Calculations on ordered Cd₀.₅Hg₀.₅ [P6̄m2, hexagonal] with DFT (LDA) yield a cell volume per atom of 19.6 Å^3/atom. With DFT (r2SCAN), we obtain for Zn₂MgWO₆ [I4/m, tetragonal] a cell volume per atom of 10.8 Å^3/atom. Calculations on Ag₅CuSn₂ [Pm, monoclinic] (uniaxial strain ε = -0.5% along [001]) with MACE-MPA-0 (machine-learned potential) yield a cell volume per atom of 18.6 Å^3/atom. Calculations on AgCu2VO4 [C2/c] with PBE+U yield a cell volume per atom of 13.8 Å^3/atom.